Calculations on As on Ga's site with added H near the interface of Al2O3 on cation-terminated In0.5Ga0.5As(001) (9.3 Å into the In0.5Ga0.5As from interface 2, the lower cation-terminated (001) face of In0.5Ga0.5As against Al2O3) with TASK (remark: one site in one model; a metastable level in HSE06; the passivant doesn't stay bonded at the defect; the same calculation in HSE06 missed its lab check) yield an ε(+1/0) − E_VBM, In0.5Ga0.5As of 0.59 eV.